Simulation summary

ionization of [MnF2(H2O)4] in water to its conjugate base [MnF2(OH)(H2O)3]⁻ and H⁺; ωB97M-V/SMD//B3LYP-D4 with 12 explicit outer waters (remark: this method missed its lab check; the method's mean absolute error on like measurements is 1.6 log units); pK_a at 25 °C: 11.5; ΔrG° at 25 °C: 65.4 kJ/mol
ionization of [Ge(C2H4NO2)(OH)3(H2O)] in water to its conjugate base [Ge(C2H4NO2)(OH)4]⁻ and H⁺, ligand, in any protonation state: glycinate; ωB97M-V/SMD//B3LYP-D4 with 12 explicit outer waters plus a DLPNO-CCSD(T) correction found without them (remark: the same calculation in ωB97M-V/SMD missed its lab check; the method's mean absolute error on like measurements is 1.9 log units); pK_a at 25 °C: 5.2
the aqueous equilibrium [TiF2(OH)2(H2O)2] ⇌ [TiF2(OH)3(H2O)]⁻ + H⁺; ωB97M-V/SMD//B3LYP-D4 with 12 explicit outer waters (remark: this method missed its lab check; the method's mean absolute error on like measurements is 1.6 log units); pK_a at 25 °C: 7.4; ΔrG° at 25 °C: 42.2 kJ/mol
aqueous-phase deprotonation step [TiF(OH)3(H2O)2] → [TiF(OH)4]⁻ + H2O + H⁺; LC-ωPBE-D3(BJ)/SMD//B3LYP-D4 with no outer waters and a literature proton hydration energy (remark: the same calculation in ωB97M-V/SMD missed its lab check; the method's mean absolute error on like measurements is 4.1 log units); pK_a at 25 °C: 7.0
the aqueous equilibrium [In(C6H6O7)(H2O)4]⁺ ⇌ [In(C6H5O7)(H2O)3] + H2O + H⁺, ligand, in any protonation state: citrate; LC-ωPBE-D3(BJ)/SMD//B3LYP-D4 with no outer waters and a literature proton hydration energy (remark: the same calculation in ωB97M-V/SMD missed its lab check; the method's mean absolute error on like measurements is 4.1 log units); pK_a at 25 °C: -2.9
[Ce(HSO4)(H2O)7]²⁺(aq) ⇌ [Ce(SO4)(H2O)7]⁺(aq) + H⁺(aq), ligand, in any protonation state: sulfate; PBE0-D3(BJ)/SMD//B3LYP-D4 with 12 explicit outer waters (remark: the same calculation in ωB97M-V/SMD missed its lab check; the method's mean absolute error on like measurements is 2.2 log units); pK_a at 25 °C: -2.1
loss of H⁺ from the C5H10NO2⁺ cation to give neutral C5H9NO2 in water, ligand, in any protonation state: L-prolinate; LC-ωPBE-D3(BJ)/SMD//B3LYP-D4 with no outer waters and a literature proton hydration energy (remark: the same calculation in ωB97M-V/SMD missed its lab check; the method's mean absolute error on like measurements is 3.8 log units); pK_a at 25 °C: 3.0
dissociation C4H5NO2 ⇌ C4H4NO2⁻ + H⁺ in water, ligand, in any protonation state: succinimidate; r2SCAN-D4/SMD//B3LYP-D4 with 12 explicit outer waters (remark: the method's mean absolute error on like measurements is 2.0 log units; a structure keeps a stray imaginary mode); pK_a at 25 °C: 7.6
the aqueous equilibrium C6H6O ⇌ C6H5O⁻ + H⁺, ligand, in any protonation state: phenolate; r2SCAN-D4/SMD//B3LYP-D4 with no outer waters and a literature proton hydration energy (remark: the same calculation in ωB97M-V/SMD missed its lab check; the method's mean absolute error on like measurements is 3.4 log units); pK_a at 25 °C: 15.0
the aqueous equilibrium [AuCl3(H2O)] ⇌ [AuCl3(OH)]⁻ + H⁺; DLPNO-CCSD(T)/CBS//B3LYP-D4 plus ωB97M-V/SMD solvation with no outer waters and a literature proton hydration energy (remark: the same calculation in ωB97M-V/SMD missed its lab check; the method's mean absolute error on like measurements is 4.4 log units); pK_a at 25 °C: -2.2
reaction [Zn(C2H7O7P2)(H2O)4]⁺(aq) ⇌ [Zn(C2H6O7P2)(H2O)4](aq) + H⁺(aq), ligand, in any protonation state: 1-hydroxyethane-1,1-diphosphonate; LC-ωPBE-D3(BJ)/SMD//B3LYP-D4 with no outer waters and a literature proton hydration energy (remark: the same calculation in ωB97M-V/SMD missed its lab check; the method's mean absolute error on like measurements is 4.1 log units); pK_a at 25 °C: 0.4
formation of [VO2F2(OH)]²⁻ and H⁺ from [VO2F2]⁻ and H2O in water; PBE0-D3(BJ)/SMD//B3LYP-D4 with no outer waters and a literature proton hydration energy (remark: the same calculation in ωB97M-V/SMD missed its lab check; the method's mean absolute error on like measurements is 4.1 log units); pK_a at 25 °C: 18.3
[Sc(OH)(H2O)5]²⁺(aq) ⇌ [Sc(OH)2(H2O)4]⁺(aq) + H⁺(aq); ωB97M-V/C-PCM//B3LYP-D4 with no outer waters and a literature proton hydration energy (remark: the same calculation in ωB97M-V/SMD missed its lab check; a structure keeps a stray imaginary mode); pK_a at 25 °C: -0.1
dissociation C6H6O3 ⇌ C6H5O3⁻ + H⁺ in water, ligand, in any protonation state: maltolate; ωB97M-V/SMD//B3LYP-D4 with 12 explicit outer waters (remark: the method's mean absolute error on like measurements is 1.1 log units); pK_a at 25 °C: 7.9; ΔrG° at 25 °C: 44.9 kJ/mol
ionization of [NbOCl2(OH)(H2O)2] in water to its conjugate base [NbOCl2(OH)2(H2O)]⁻ and H⁺; PBE0-D3(BJ)/SMD//B3LYP-D4 with no outer waters and a literature proton hydration energy (remark: the same calculation in ωB97M-V/SMD missed its lab check; the method's mean absolute error on like measurements is 4.1 log units); pK_a at 25 °C: 2.3
reaction [Ni(NO3)(H2O)5]⁺(aq) ⇌ [Ni(NO3)(OH)(H2O)4](aq) + H⁺(aq), ligand, in any protonation state: nitrate; r2SCAN-D4/SMD//B3LYP-D4 with 12 explicit outer waters (remark: the same calculation in ωB97M-V/SMD missed its lab check; the method's mean absolute error on like measurements is 2.6 log units); pK_a at 25 °C: 6.0
the aqueous equilibrium [Ti(OH)3(H2O)3]⁺ ⇌ [Ti(OH)4(H2O)2] + H⁺; LC-ωPBE-D3(BJ)/SMD//B3LYP-D4 with no outer waters and a literature proton hydration energy (remark: the same calculation in ωB97M-V/SMD missed its lab check; the method's mean absolute error on like measurements is 4.1 log units); pK_a at 25 °C: 5.5
reaction [Co(C2H7O7P2)(H2O)4]⁺(aq) ⇌ [Co(C2H6O7P2)(H2O)4](aq) + H⁺(aq), ligand, in any protonation state: 1-hydroxyethane-1,1-diphosphonate; PBE0-D3(BJ)/SMD//B3LYP-D4 with no outer waters and a literature proton hydration energy (remark: the same calculation in ωB97M-V/SMD missed its lab check; the method's mean absolute error on like measurements is 4.1 log units); pK_a at 25 °C: -0.6
reaction [Ga(C2H6O7P2)(H2O)4]⁺(aq) ⇌ [Ga(C2H6O7P2)(OH)(H2O)3](aq) + H⁺(aq), ligand, in any protonation state: 1-hydroxyethane-1,1-diphosphonate; ωB97M-V/SMD//B3LYP-D4 with 12 explicit outer waters (remark: this method missed its lab check; the method's mean absolute error on like measurements is 1.6 log units); pK_a at 25 °C: 4.8; ΔrG° at 25 °C: 27.5 kJ/mol
the aqueous equilibrium [SiF4(OH)]⁻ + H2O ⇌ [SiF4(OH)2]²⁻ + H⁺; PBE0-D3(BJ)/SMD//B3LYP-D4 with no outer waters and a literature proton hydration energy (remark: the same calculation in ωB97M-V/SMD missed its lab check; the method's mean absolute error on like measurements is 4.1 log units); pK_a at 25 °C: 18.3
reaction [Cr(HO2)2(H2O)4]⁺(aq) ⇌ [Cr(HO2)2(OH)(H2O)3](aq) + H⁺(aq), ligand, in any protonation state: peroxide; r2SCAN-D4/SMD//B3LYP-D4 with 12 explicit outer waters (remark: the same calculation in ωB97M-V/SMD missed its lab check; the method's mean absolute error on like measurements is 2.6 log units); pK_a at 25 °C: 2.4
H⁺ release from aqueous [Pb(H2PO4)(H2O)4]⁺ with elimination of H2O to form dissolved [Pb(HPO4)(H2O)3], ligand, in any protonation state: phosphate; ωB97M-V/SMD//B3LYP-D4 with 12 explicit outer waters plus a DLPNO-CCSD(T) correction found without them (remark: the same calculation in ωB97M-V/SMD missed its lab check; the method's mean absolute error on like measurements is 1.9 log units); pK_a at 25 °C: 3.7
ionization of [MoO2(C2H4NO2)(OH)(H2O)] in water to its conjugate base [MoO3(C2H4NO2)(H2O)]⁻ and H⁺, ligand, in any protonation state: glycinate; ωB97M-V/C-PCM//B3LYP-D4 with no outer waters and a literature proton hydration energy (remark: the same calculation in ωB97M-V/SMD missed its lab check); pK_a at 25 °C: 4.6
H⁺ release from aqueous [CdCl(H2O)5]⁺ with elimination of H2O to form dissolved [CdCl(OH)(H2O)3]; LC-ωPBE-D3(BJ)/SMD//B3LYP-D4 with no outer waters and a literature proton hydration energy (remark: the same calculation in ωB97M-V/SMD missed its lab check; the method's mean absolute error on like measurements is 4.1 log units); pK_a at 25 °C: 11.2